CoAgGa (P3m1), spins alternating (10-10) planes / vdW-DF-cx / DOS near EF (about ±0.4 eV): 0.934 states/eV per atom / highest spin moment of any atom: 0.001 Bohr magnetons / relative energy (reference: run with ferromagnetic initial moments): 34.60 meV per Co atom
ZrTiNb4N6 (C2), at 9 GPa / SCAN / DOS near EF (about ±0.4 eV): 0.345 states/eV per atom